Simulation summary

LDA gives intermetallic Mn3Sn [No. 194] a magnetic moment per atom of 1.04 μB/atom.

r2SCAN gives intermetallic U2Fe3Al [No. 194] (remark: doubtful) a transverse acoustic velocity v_T in polycrystalline form of 1.591 km s⁻¹ and a Debye temperature from elastic constants of 214.2 K.

PBEsol predicts that Zn3Hg3Se5Te [P3m1] has a bulk modulus B of 54 GPa.

SOGGA predicts that SmIn2O4Cl [No. 123] has a volume per atom of 15.2 Å^3/atom.

HSE06 gives intermetallic AgZn5 [No. 65] (-2.25% uniaxial strain along [010]) a density of states within about 0.2 eV of the Fermi energy of 0.274 states/eV per atom, a strain energy of 1.696 meV atom⁻¹ and a tension-positive uniaxial stress of -1.846 GPa.

HSE06 predicts that CdP2 [Pna21] (+1% biaxial strain in the (100) plane) has an electron effective mass of 0.50 m_0.

r2SCAN gives CsRbZnFeH6 [No. 156] a C33 of 159.3 GPa, a C44 of 9.53 GPa, a Poisson's ratio (Hill) of 0.258, a polycrystalline P-wave velocity of 3.630 km s⁻¹, a transverse acoustic velocity v_T in polycrystalline form of 2.073 km s⁻¹ and a Debye temperature from elastic constants of 279.5 K.

LDA gives intermetallic Ba5In [No. 123] (-1% uniaxial strain along [100]) a density of states within about 0.2 eV of the Fermi energy of 1.279 states/eV per atom.

r2SCAN gives Ti4MoRh3 [P4/mmm] a volume per atom of 15.0 Å^3/atom.

r2SCAN gives pseudowollastonite-type SrSiO3 (+2.4% uniaxial strain along [010], other dimensions held) an average nearest-neighbor distance of 1.791 Å, a minimum first-shell coordination distance d_min of Sr of 2.478 Å and a longest Sr bond length in the first coordination shell of 2.800 Å.

r2SCAN gives intermetallic Ag7Au [No. 12] a bulk modulus B of 109 GPa.

HSE06+D3 predicts that SeO2 [No. 26] (+1% biaxial strain in the (010) plane) has a calculated smallest valence-to-conduction band gap at the same k-point of 5.431 eV, a median optical transition energy of 9.131 eV, a strain energy of 0.445 meV atom⁻¹ and a half-trace of the in-plane stress tensor (compression negative) of 0.746 GPa.